Calculated properties

DFT-PBEsol run on RbK3Bi8 (P-4m2) finished: mixing energy relative to KBi2 and RbBi2 in the Fd-3m structure = 0.724 meV atom⁻¹